{"compound": "amorphous InGaZnO4 (cooled at 270 K/ps)", "system": "Ga atom (neighbours O at 1.79, 1.85 and 1.88 Å; H at 1.58 Å; nearest metal Zn at 2.93 Å; 1.58 Å from the defect) at an O vacancy holding one H (charge -1; as H on metal; the missing O was bonded to 2 In and 2 Ga; nearest metals Ga at 2.1 Å, In at 2.4 Å, Ga at 2.4 Å, In at 2.8 Å and In at 3.2 Å)", "method": "HSE06 ΔSCF on r²SCAN geometries", "remark": "not checked against measurements; a learned potential made the glass; it may ionize in a larger cell; metals trap two of the electrons, and in HSE06 such forms are almost never as stable as charge +1; includes a lasting rearrangement of the glass; without the cell's charged background, about 0.2 eV higher per unit of positive charge", "core-level Ga 2p binding-energy shift (relative to its element's mean in the defect-free film) [eV]": -0.81}
{"compound": "amorphous In-Ga-O with In:Ga = 3:1", "system": "random atom, defect-free", "method": "HSE06 ΔSCF on r²SCAN geometries", "remark": "not checked against measurements; a learned potential made the glass", "core-level Ga 2p binding-energy shift (relative to its element's mean in the defect-free film, mean over 8 sites) [eV]": -0.08, "core-level Ga 2p binding-energy shift (relative to its element's mean in the defect-free film, lowest of 8 sites) [eV]": -0.37, "core-level Ga 2p binding-energy shift (relative to its element's mean in the defect-free film, highest of 8 sites) [eV]": 0.31, "scatter (1σ) of the core-level Ga 2p binding-energy shift (over 8 sites) [eV]": 0.23, "core-level Ga 2p binding-energy shift (relative to its element's mean in the defect-free film, mean over the 5 sites where it's bonded to 4 O) [eV]": -0.03, "core-level Ga 2p binding-energy shift (relative to its element's mean in the defect-free film, mean over the 3 sites where it's bonded to 5 O) [eV]": -0.16}
{"compound": "amorphous Ga-Zn-O with Ga:Zn = 1:2", "system": "Ga atom (neighbours O at 1.87, 1.92 and 2.02 Å; H at 1.55 Å; nearest metal Zn at 2.82 Å; 1.55 Å from the defect) at an O vacancy holding one H (charge +1; as H on metal; the missing O was bonded to 2 Ga and 1 Zn; nearest metals Ga at 1.7 Å, Zn at 2.9 Å, Ga at 3.0 Å, Zn at 3.4 Å and Zn at 3.4 Å)", "method": "r²SCAN ΔSCF", "remark": "not checked against measurements; a learned potential made the glass; without the cell's charged background, about 0.2 eV higher per unit of positive charge", "core-level Ga 2p binding-energy shift (relative to its element's mean in the defect-free film) [eV]": 0.23}
{"compound": "GaN", "system": "Se(N) defect, charge +1, atom: Ga with 3 N at 1.91 Å and 1 Se at 2.32 Å, 2.3 Å from the defect", "method": "r²SCAN ΔSCF", "remark": "such values missed their lab check, which had only other elements", "core-level Ga 2p binding-energy shift (relative to the perfect crystal) [eV]": 0.69, "initial-state part of the Ga 2p shift (relative to the perfect crystal) [eV]": 0.86, "final-state (screening) part of the Ga 2p shift (relative to the perfect crystal) [eV]": -0.17}
{"compound": "amorphous form of Ga2O3", "system": "Ga atom (with a share of the trapped electrons; neighbours O at 1.86, 1.88 and 1.92 Å; nearest metal Ga at 2.41 Å; 4.73 Å from the defect) at interstitial H (charge -1; as a hydroxyl; nearest metals Ga at 2.4 Å, Ga at 2.5 Å, Ga at 2.5 Å, Ga at 2.6 Å and Ga at 2.9 Å)", "method": "r²SCAN ΔSCF", "remark": "not checked against measurements; a learned potential made the glass; metals trap two of the electrons, and in HSE06 such forms are almost never as stable as charge +1; without the cell's charged background, about 0.2 eV higher per unit of positive charge", "core-level Ga 2p binding-energy shift (relative to its element's mean in the defect-free film) [eV]": -0.28}
{"compound": "a-In–Ga–Zn–O with cation ratio In:Ga:Zn = 2:3:1", "system": "Ga atom (with a share of the trapped electrons; neighbours O at 1.93, 1.95 and 1.99 Å; nearest metal Zn at 2.51 Å; 1.77 Å from the defect) at an O vacancy holding one H (charge -1; as H on metal; the missing O was bonded to 1 In, 2 Ga and 1 Zn; nearest metals Zn at 1.5 Å, Ga at 1.8 Å, Ga at 2.1 Å, Zn at 2.6 Å and In at 3.6 Å)", "method": "LAK ΔSCF on r²SCAN geometries", "remark": "not checked against measurements; a learned potential made the glass; metals trap two of the electrons, and in HSE06 such forms are almost never as stable as charge +1; without the cell's charged background, about 0.2 eV higher per unit of positive charge", "core-level Ga 2p binding-energy shift (relative to its element's mean in the defect-free film) [eV]": -1.01}
{"compound": "a-In–Ga–Zn–O with cation ratio In:Ga:Zn = 2:1:1", "system": "Ga atom (with a share of the trapped electrons; neighbours O at 1.91, 1.94 and 2.02 Å; nearest metal Zn at 2.48 Å; 1.62 Å from the defect) at an O vacancy (charge 0; the missing O was bonded to 1 Ga and 2 Zn; nearest metals Ga at 1.6 Å, Zn at 1.6 Å, Zn at 2.8 Å, Zn at 3.0 Å and Zn at 3.3 Å)", "method": "HSE06 ΔSCF on r²SCAN geometries", "remark": "not checked against measurements; a learned potential made the glass", "core-level Ga 2p binding-energy shift (relative to its element's mean in the defect-free film) [eV]": -0.35}
{"compound": "a-In–Ga–Zn–O with cation ratio In:Ga:Zn = 2:2:1", "system": "Ga atom (neighbours O at 1.88, 1.88, 1.95, 1.99 and 2.02 Å; nearest metal Ga at 3.03 Å), defect-free, quenched sample 7", "method": "r²SCAN ΔSCF", "remark": "not checked against measurements; a learned potential made the glass", "core-level Ga 2p binding-energy shift (relative to its element's mean in the defect-free film) [eV]": -0.21}
{"compound": "a-In–Ga–Zn–O with cation ratio In:Ga:Zn = 1:1:2", "system": "random atom, defect-free", "method": "LAK ΔSCF on r²SCAN geometries", "remark": "not checked against measurements; a learned potential made the glass", "core-level Ga 2p binding-energy shift (relative to its element's mean in the defect-free film, mean over 12 sites) [eV]": -0.01, "core-level Ga 2p binding-energy shift (relative to its element's mean in the defect-free film, lowest of 12 sites) [eV]": -0.45, "core-level Ga 2p binding-energy shift (relative to its element's mean in the defect-free film, highest of 12 sites) [eV]": 0.46, "scatter (1σ) of the core-level Ga 2p binding-energy shift (over 12 sites) [eV]": 0.26, "core-level Ga 2p binding-energy shift (relative to its element's mean in the defect-free film, mean over the 8 sites where it's bonded to 4 O) [eV]": -0.05, "core-level Ga 2p binding-energy shift (relative to its element's mean in the defect-free film, mean over the 4 sites where it's bonded to 5 O) [eV]": 0.07}
{"compound": "a-In–Ga–Zn–O with cation ratio In:Ga:Zn = 4:2:3", "system": "Ga atom (neighbours O at 1.81, 1.81 and 1.97 Å; H at 1.58 Å; nearest metal In at 2.91 Å; 1.58 Å from the defect) at an O vacancy holding one H (charge +1; as H on metal; the missing O was bonded to 1 In, 1 Ga and 1 Zn; nearest metals Ga at 2.0 Å, Zn at 2.0 Å, In at 2.2 Å, In at 3.2 Å and In at 3.3 Å)", "method": "LAK ΔSCF on r²SCAN geometries", "remark": "not checked against measurements; a learned potential made the glass; includes a lasting rearrangement of the glass; without the cell's charged background, about 0.2 eV higher per unit of positive charge", "core-level Ga 2p binding-energy shift (relative to its element's mean in the defect-free film) [eV]": 0.36}
{"compound": "GaAs", "system": "P(Ga) defect, charge +2, atom: Ga with 4 As at 2.43 to 2.53 Å, 4.0 Å from the defect", "method": "r²SCAN ΔSCF", "remark": "such values missed their lab check, which had only other elements; one k-point can split like atoms by about 0.3 eV", "core-level Ga 2p binding-energy shift (relative to the perfect crystal) [eV]": 0.52, "initial-state part of the Ga 2p shift (relative to the perfect crystal) [eV]": 0.54, "final-state (screening) part of the Ga 2p shift (relative to the perfect crystal) [eV]": -0.02}
{"compound": "CuAu-I ordered In0.5Ga0.5As", "system": "As(In) defect, In and Ga in alternate (001) planes (the real alloy is mostly random), charge +2, atom: Ga with 4 As at 2.45 to 2.57 Å, 4.2 Å from the defect", "method": "PBEsol ΔSCF on r²SCAN geometries", "remark": "such values missed their lab check, which had only other elements; one k-point can split like atoms by about 0.3 eV", "core-level Ga 2p binding-energy shift (relative to the perfect crystal) [eV]": 0.44}
{"compound": "amorphous In3GaZn2O8 capped with amorphous HfO2", "system": "Ga atom (bonded to 4 O at 1.81 to 1.87 Å; 1.0 Å into the amorphous In3GaZn2O8 from the interface) in a stack", "method": "r²SCAN ΔSCF on HSE06 geometries", "remark": "atoms' shifts narrowly missed their lab check; one small model of the interface", "core-level Ga 2p binding-energy shift (relative to the mean line inside the amorphous In3GaZn2O8) [eV]": -0.01}
{"compound": "amorphous Ga-Zn-O with Ga:Zn = 1:1", "system": "Ga atom (neighbours O at 1.84, 1.86 and 1.87 Å; H at 1.57 Å; nearest metal Ga at 2.97 Å; 1.57 Å from the defect) at an O vacancy holding one H (charge -1; as H on metal; the missing O was bonded to 3 Ga; nearest metals Ga at 1.8 Å, Ga at 1.9 Å, Ga at 2.3 Å, Zn at 3.1 Å and Zn at 3.2 Å)", "method": "r²SCAN ΔSCF", "remark": "not checked against measurements; a learned potential made the glass; metals trap two of the electrons, and in HSE06 such forms are almost never as stable as charge +1; without the cell's charged background, about 0.2 eV higher per unit of positive charge", "core-level Ga 2p binding-energy shift (relative to its element's mean in the defect-free film) [eV]": -0.06}
{"compound": "amorphous In-Ga-Zn oxide (In:Ga:Zn = 2:1:2)", "system": "Ga atom (neighbours O at 1.85, 1.91, 1.94 and 1.96 Å; H at 1.69 Å; nearest metal Ga at 2.85 Å; 1.69 Å from the defect) at interstitial H (charge -1; as H on metal; nearest metals Ga at 1.7 Å, In at 1.9 Å, In at 3.0 Å, Ga at 3.0 Å and In at 3.2 Å)", "method": "HSE06 ΔSCF on r²SCAN geometries", "remark": "not checked against measurements; a learned potential made the glass; usually not the lowest form at this charge; without the cell's charged background, about 0.2 eV higher per unit of positive charge", "core-level Ga 2p binding-energy shift (relative to its element's mean in the defect-free film) [eV]": -0.40}
{"compound": "amorphous SiO2 on amorphous InGaZnO4", "system": "Ga atom (bonded to 4 O at 1.81 to 1.93 Å; 3.2 Å from the defect's centre; 3.6 Å into the amorphous InGaZnO4 from the interface) at an O vacancy (charge +2; 1.3 Å into the amorphous InGaZnO4 from the interface) in a stack", "method": "HSE06 ΔSCF", "remark": "atoms' shifts narrowly missed their lab check; one small model of the interface; includes a wider rearrangement of the stack; atoms move off their sites", "core-level Ga 2p binding-energy shift (relative to the mean line inside the amorphous InGaZnO4 without the defect) [eV]": 0.42}
{"compound": "amorphous In-Ga-O with In:Ga = 2:1", "system": "Ga atom (with a share of the trapped electrons; neighbours O at 1.86, 1.89 and 1.90 Å; nearest metal In at 2.64 Å; 2.92 Å from the defect) at an O vacancy holding one H (charge -1; as H on metal; the missing O was bonded to 2 In and 1 Ga; nearest metals In at 1.8 Å, In at 2.2 Å, Ga at 2.9 Å, Ga at 3.2 Å and Ga at 3.2 Å)", "method": "HSE06 ΔSCF on r²SCAN geometries", "remark": "not checked against measurements; a learned potential made the glass; it may ionize in a larger cell; metals trap two of the electrons, and in HSE06 such forms are almost never as stable as charge +1; without the cell's charged background, about 0.2 eV higher per unit of positive charge", "core-level Ga 2p binding-energy shift (relative to its element's mean in the defect-free film) [eV]": -0.72}
{"compound": "a-In–Ga–Zn–O with cation ratio In:Ga:Zn = 1:4:1", "system": "random atom, defect-free", "method": "LAK ΔSCF on r²SCAN geometries", "remark": "not checked against measurements; a learned potential made the glass", "core-level Ga 2p binding-energy shift (relative to its element's mean in the defect-free film, mean over 4 sites) [eV]": -0.07, "core-level Ga 2p binding-energy shift (relative to its element's mean in the defect-free film, lowest of 4 sites) [eV]": -0.23, "core-level Ga 2p binding-energy shift (relative to its element's mean in the defect-free film, highest of 4 sites) [eV]": 0.01, "scatter (1σ) of the core-level Ga 2p binding-energy shift (over 4 sites) [eV]": 0.11, "core-level In 3d binding-energy shift (relative to its element's mean in the defect-free film, mean over 4 sites) [eV]": -0.15, "core-level In 3d binding-energy shift (relative to its element's mean in the defect-free film, lowest of 4 sites) [eV]": -0.46}
{"compound": "amorphous In-Ga oxide (In:Ga = 1:2)", "system": "Ga atom (neighbours O at 1.90, 1.91, 1.98, 2.00, 2.14 and 2.33 Å; nearest metal Ga at 2.99 Å), defect-free, quenched sample 2", "method": "HSE06 ΔSCF on r²SCAN geometries", "remark": "not checked against measurements; a learned potential made the glass", "core-level Ga 2p binding-energy shift (relative to its element's mean in the defect-free film) [eV]": -0.13}
{"compound": "amorphous InGaZnO4 capped with amorphous Al2O3", "system": "Ga atom (bonded to 4 O at 1.88 to 2.15 Å and 1 N at 2.04 Å; bonded to the added N; 1.1 Å into the amorphous InGaZnO4 from the interface) at an O vacancy with added N (charge +1; 0.1 Å into the amorphous InGaZnO4 from the interface) in a stack", "method": "PBEsol ΔSCF on HSE06 geometries", "remark": "atoms' shifts narrowly missed their lab check; one small model of the interface; includes a wider rearrangement of the stack", "core-level Ga 2p binding-energy shift (relative to the same atom without the defect) [eV]": 0.16, "initial-state part of the Ga 2p shift (relative to the same atom without the defect) [eV]": 0.31, "final-state (screening) part of the Ga 2p shift (relative to the same atom without the defect) [eV]": -0.15}
{"compound": "amorphous In-Ga-Zn oxide (In:Ga:Zn = 3:1:1)", "system": "Ga atom (neighbours O at 1.81, 1.85, 1.87 and 1.95 Å; nearest metal In at 2.96 Å), defect-free, quenched sample 4", "method": "r²SCAN ΔSCF", "remark": "not checked against measurements; a learned potential made the glass", "core-level Ga 2p binding-energy shift (relative to its element's mean in the defect-free film) [eV]": 0.49}